Simulation summary

compound	symmetry	system	functional	remark	result
initially bare rutile TiO2(110), after adsorbing 1.7 HF per nm²	-	1.15 nm² cell	r²SCAN+rVV10	a rebuilt layer, which a real surface needn't reach; from a provisional projection; sensitive to the slab's thickness	bond-averaged H-O ICOHP for added H atoms with O coordination number 1 -9.16 eV; average H–O ICOBI of added H atoms coordinated to 1 O 0.75
pseudomorphic Cu overlayer on clean MgO(100)	-	2 monolayers	r²SCAN+rVV10	-	Φ 3.77 eV; d$_{min}$(first layer–O_sub) 2.09 Å; Bader atomic charge averaged over the first layer -0.02 e; absolute Hirshfeld spin moment per atom of the top layer 0.00 μ_B; top-layer ε$_d$ relative to E$_F$ -2.46 eV
surface-bound SiH$_2$Cl on silicon-terminated NiSi$_2$(111)	-	-	optB88-vdW//rev-vdW-DF2	the same calculation in rev-vdW-DF2 missed its lab check	formation energy taking SiH$_4$(g), HCl(g) and H$_2$(g) as reference states -1.58 eV
gas-phase dissociative electron attachment e⁻ + Ni(C2Me2)(CO)3 → Ni(C2Me2)(CO)2⁻ + CO	-	C2Me2: 2-butyne	ωB97M-V//ωB97X-D3(BJ)	not checked against measurements; the double hybrid and the other functionals disagree	thermodynamic threshold energy at 0 K 0.42 eV
amorphous SiO$_2$ surface with an OH density of 4.1 nm⁻²	-	reaction O-H* + (O)2WCl3* → (O)3WCl2* + HCl (later ligand exchange; following O-H* + WCl5 → O-WCl4* + HCl and then O-H* + O-WCl4* → (O)2WCl3* + HCl; the grafted W is bonded to two O of the surface), surface supercell of 1.45 nm²	r²SCAN+rVV10	this method missed its lab check on barriers; may be largely strain; one patch of a glass that a learned potential made	activation energy 1.21 eV; activation energy of the reverse reaction starting from the adsorbed products 0.40 eV
CoSi	P2$_1$3, #198	free-standing (100) slab, 1.31 nm thick,, 24 layers of atoms, each face ending in cobalt and silicon, cut 0.87 Å above the Co/Si layer beneath	PBEsol on rescaled r²SCAN geometries	not checked against measurements	excess energy with respect to bulk at 0 K 0.229 eV/atom; energy relative to bulk, normalised to the nominal surface area (T = 0 K) 2.29 J m⁻²
amorphous InGaZnO_x (In/Ga/Zn molar ratio 2/2/1)	-	In atom (bonded to 5 O at 2.07 to 2.27 Å), undefected host, quenched structure no. 6	r2SCAN meta-GGA	such values missed their lab check, which had only other elements; a learned potential made the glass	¹¹⁵In nuclear quadrupole coupling constant (C_Q) -165 MHz; quadrupole asymmetry parameter η 0.72
gaseous tert-butylamine (tBuNH2)	-	C atom (bonded to N and 3 C), single molecule in vacuum	RPBE ΔSCF on r²SCAN+rVV10 geometries	-	C 1s binding energy (referenced to the vacuum level, calibrated to one measured line) 291.43 eV; ΔE$_B$(C 1s) relative to C bound to 4 H in CH$_4$(g) 0.59 eV
vacancy-compensated Lu-doped Pca2₁ Hf$_{0.5}$Zr$_{0.5}$O$_2$, Lu on 18.8% of cation sites and vacancies on 4.69% of O sites	-	zero external stress, random alloy modelled by one Hf$_{13}$Zr$_{13}$Lu$_6$O$_{61}$ SQS	r²SCAN+rVV10	the polar phase is strongly distorted	effective number of nearest neighbors of O 3.4; average first-shell bond length of O 2.148 Å
Al(C$_2$H$_5$)$_2$I(ads) → Al(C$_2$H$_5$)$_2$(ads) + I(ads) on Al-terminated Al$_3$Ta(110)	-	-	r²SCAN+rVV10//rev-vdW-DF2	the same calculation in rev-vdW-DF2 missed its lab check; the top lies below the separated reactants or products	E$_a$ from the adsorbed reactant 0.28 eV; TS energy vs. gas-phase reactant -1.66 eV
gaseous PtBr2(CO)2	-	name: dibromodicarbonylplatinum	ωB97X-D3(BJ)	-	Pt Hirshfeld charge 0.31 e; Hirshfeld charge q(Br) per atom -0.24 e; q$_{Hirshfeld}$ per CO ligand 0.09 e
an SnS-type monolayer of SnTe	-	at +4% biaxial strain, relaxed from a polar start	DFT (PBEsol)	not checked against measurements	2D normal stress along the armchair axis (tension positive, compression negative) 1.65 N/m; stress along the zig-zag direction (2D, positive for tension) 2.14 N/m
the gas-phase dissociation GaH2(OH2) → GaH(OH2) + H	-	-	B2GP-PLYP-D3(BJ)//ωB97X-D3(BJ)	not checked against measurements	ΔE$_{diss}$(0 K) 1.75 eV
tetragonal PbTiO$_3$(001) film (space group P4mm) between two short-circuited IrO$_2$-terminated SrIrO$_3$(001) electrodes	-	abrupt interfaces, cubic-phase perovskite SrIrO$_3$ strained to match a single-domain, PbO-terminated film of 17 cation planes	PBEsol on r²SCAN+rVV10 geometries	the same calculation in HSE06 missed its lab check; a band edge is near the Fermi level in r2SCAN+rVV10, so carriers may spill into the film	electron barrier Φ$_e$ at the interface with negative bound polarization charge 0.90 eV; electron barrier Φ$_e$ at the interface with positive bound polarization charge -0.07 eV; hole barrier height for polarization directed away from the interface 0.75 eV; hole SBH at the interface on the head side of the polarization vector 1.73 eV
P42/nmc Hf$_{0.5}$Zr$_{0.5}$O$_2$ containing 12.5 cation% La, 6.25 cation% Ti and compensating vacancies on 3.12% of O sites	-	zero external stress, random alloy modelled by one Hf$_{13}$Zr$_{13}$La$_4$Ti$_2$O$_{62}$ SQS	r2SCAN meta-GGA	the same calculation in r2SCAN+rVV10 missed its lab check; the tetragonal cell is distorted, and is tetragonal only on average	energy referenced to the polar Pca21 structure -25.6 meV per formula unit
Rh_Ta substitutional defect in amorphous Cu$_{50}$Ta$_{50}$	-	averaged over sites	PBEsol on r²SCAN geometries	the same calculation in r2SCAN missed its lab check; a learned potential made the glass; only 2 sites gave a value; sites were chosen for an easy hop of the host's atom	Q − Q$_{self}$ for the vacancy hop, with Ta as the self-diffusing atom (barrier difference less binding) 0.85 eV
reactant complex of the gas-phase protolysis Ir(C2H4)2Cp + HCOOH → Ir(C2H4)2(HCOO) + CpH	-	2S+1 = 1	ωB97M-V//ωB97X-D3(BJ)	not checked against measurements	enthalpy at 298 K with respect to the infinitely separated reactants -40.0 kJ/mol
the gas-phase reaction NiCl2(C2H4) → NiCl2 + C2H4	-	-	a collision-limit estimate on PBE0-D3(BJ)	not checked against measurements	log10 of the upper-bound first-order rate constant (s⁻¹) in the high-pressure limit at 200 °C 9.7; log10 of the upper-bound first-order rate constant (s⁻¹) in the high-pressure limit at 300 °C 10.8; log10 of the upper-bound first-order rate constant (s⁻¹) in the high-pressure limit at 400 °C 11.6
a free-standing (100) film of 3 cation layers cut from antipolar orthorhombic (Pbca) ZrO2	-	indexed on a 10.1 × 5.3 × 5.1 Å cell, bare	r²SCAN+rVV10	not checked against measurements; it may have no barrier to the lower form; only metastable	⟨M–O⟩ bond length of 2-coordinated O at the higher-vacuum-level termination 1.97 Å; Bader charge averaged over O atoms bound to 2 cations on the face of higher vacuum level -1.21 e; ⟨M–O⟩ bond length of 3-coordinated O at the higher-vacuum-level termination 2.19 Å; Bader charge averaged over O atoms bound to 3 cations on the face of higher vacuum level -1.36 e
Sc2RuIn	P4/mmm	-	RPBE + Boltzmann transport with electron-phonon scattering	the same calculation in r2SCAN missed its lab check on Hall coefficients for a constant mean free path	weak-field ordinary Hall coefficient at 295 K with the magnetic field along the a axis 3.13 ×10⁻¹⁰ m³/C; normal Hall coefficient at 295 K in a weak magnetic field parallel to c (negative for n-type conduction) 7.49 ×10⁻¹⁰ m³/C; directional mean of the ordinary Hall coefficient for ω$_{cτ}$ ≪ 1 at 295 K (R$_H$ < 0 for electrons) 4.58 ×10⁻¹⁰ m³/C; 295 K Hall mobility calculated from directional means (phonon scattering only) 32 cm²/Vs
reaction Ru(chd)* → Ru(cyclo[CH2CHCHCHCHCH])* + H* on Ru(0001)	-	chd: 1,3-cyclohexadiene	harmonic transition-state theory on rev-vdW-DF2	this method missed its lab check on barriers; the barrier may be too low, as DFT didn't follow the whole path	log₁₀ of the forward rate constant k$_f$ (s⁻¹) at 200 °C 8.6; log₁₀ of the forward rate constant k$_f$ (s⁻¹) at 300 °C 9.4; log₁₀ of the forward rate constant k$_f$ (s⁻¹) at 400 °C 10.0; log10 k$_b$ (s⁻¹ per site, unit coverages) at 300 °C 4.9
vacancy-compensated In-doped Pca2₁ HfO$_2$, In on 6.25% of cation sites and vacancies on 1.56% of O sites	-	(111) film, equibiaxial strain -2%, one SQS realization, cell contents Hf$_{30}$In$_2$O$_{63}$	r²SCAN+rVV10	-	mean atomic charge of In from Bader analysis 2.01 e; mean atomic charge of Hf from Bader analysis 2.72 e; mean atomic charge of O from Bader analysis -1.36 e
SiCl$_4$ on F/H-terminated GaN(10-10) (one F atop every surface Ga, one H atop every surface N)	-	non-dissociative adsorption, θ = 1.01 nm⁻²	r²SCAN+rVV10	at best metastable, as a reacted form is lower in r2SCAN+rVV10	adsorption-induced deformation energy of the surface 0.01 eV; adsorbate strain energy (distortion/interaction analysis) 0.01 eV; interaction term of the adsorption energy, with adsorbate and surface in their deformed geometries -0.53 eV; E$_{ads}$,nl (nonlocal dispersion part of the adsorption energy) -0.33 eV; ΔZPE_ads 0.01 eV; maximum adsorbate vibrational wavenumber (harmonic approximation) 621 cm^-1
F⁺ elimination from BF$_2$Br⁺ in vacuum to yield BFBr	-	-	ωB97M-V//ωB97X-D3(BJ)	not checked against measurements	D(0 K) 13.32 eV
gas-phase reaction [MgH2]2 → 2 MgH2	-	-	a collision-limit estimate on ωB97M-V//PBE0-D3(BJ)	not checked against measurements	log10 of the upper-bound first-order rate constant (s⁻¹) in the high-pressure limit at 200 °C 2.2; log10 of the upper-bound first-order rate constant (s⁻¹) in the high-pressure limit at 300 °C 4.6; log10 of the upper-bound first-order rate constant (s⁻¹) in the high-pressure limit at 400 °C 6.2
CN* dissociation to C* and N* on NbSi$_2$(10-12) terminated by Si	-	-	r²SCAN+rVV10//rev-vdW-DF2	the same calculation in rev-vdW-DF2 missed its lab check; the surface itself rearranges; a much lower path may exist	E$_a$ from the adsorbed reactant 1.54 eV
bare Cu(111)	-	reaction Et2S → C2H5S* + C2H5* (Et2S = diethyl sulfide), 0.88 nm² cell, gas at 10 Pa	transition-state theory on r²SCAN+rVV10	this method missed its lab check on sticking probabilities; a structure isn't fully relaxed; with estimated vibrations	base-10 logarithm of the Arrhenius A factor for reaction from the adsorbed precursor state in s⁻¹ at 250 °C 13.4; decadic logarithm of the rate coefficient in s⁻¹ for reaction out of the adsorbed state at 250 °C 0.2
hydroxylated (-111) surface of monoclinic HfO$_2$ with 2.3 terminal OH/nm² and 2.3 bridging OH/nm²	-	band of the antisymmetric Hf-O stretch of O bonded to three Hf (mixed with the skeletal bend at Hf bonded to Br and six O; one mode per cell) at the reacting site after the step O-H* + HfBr4 → O-HfBr3* + HBr, simulation cell of 1.3 nm²	rev-vdW-DF2	the product may have lower forms	average interatomic distance in the bonds that stretch 2.022 Å
HfO$_2$ with the monoclinic P21/c structure, Mg acceptors on 3.12% of the cation sublattice, O-site vacancies (1.56%) providing charge compensation	-	epitaxial constraint: polar phase (001), biaxial strain -1%, orientation of lowest energy for this phase, 1 SQS, Hf$_{31}$MgO$_{63}$	r²SCAN+rVV10	not checked against measurements	energy relative to the polar orthorhombic Pca2_1 film -35.7 meV per formula unit
reaction of the F⁻ anion with Si(OH)$_3$–NHCH$_3$ (model compound for SiCN) that cleaves the Si–N linkage in water	-	3 added explicit waters, c(etchant) = 1 mol/L, associative path instead of the lowest path located	r²SCAN-D4/SMD//B3LYP-D4	this method missed its lab check; ωB97M-V's Si-N barriers are far below those from measured etch rates	maximum Gibbs energy rise from the reactants or any minimum to a later transition state at 25 °C 42.2 kJ/mol
one Ni atom on free-standing monolayer 1T-ZrS2 with one S vacancy in the upper face	-	-	HSE06+rVV10 on r²SCAN+rVV10 geometries	the same calculation in r2SCAN+rVV10 missed its lab check	binding strength at the deepest site, measured from the isolated atom (positive if bound) 3.85 eV; energy of the transition state for crossing the sheet, with the free atom as zero -1.89 eV; energy change from an adatom on the pristine sheet to the most stable site -0.28 eV; energy difference between the penetration transition state and an adatom on the pristine sheet, positive if the transition state is higher 1.68 eV
initially bare amorphous Al2O3, after adsorbing 7.2 HCl per nm²	-	reaction HCl(g) → HCl(surface, split or whole), 1.11 nm² cell	RPA@PBEsol//r²SCAN+rVV10	not checked against measurements; a rebuilt layer, which a real surface needn't reach; one patch of a glass that a learned potential made	mean energy of reaction for building up this coverage from zero -1.13 eV